DFT results

formula, symmetry, theory, remark, excess enthalpy over a mechanical mixture of Fm-3m CdTe and Fm-3m HgTe [meV/atom]
Cd3HgTe4, Pm-3m, PET-OMat-S (machine-learned potential), doubtful: the cell and its end members may not have kept one structure, -0.271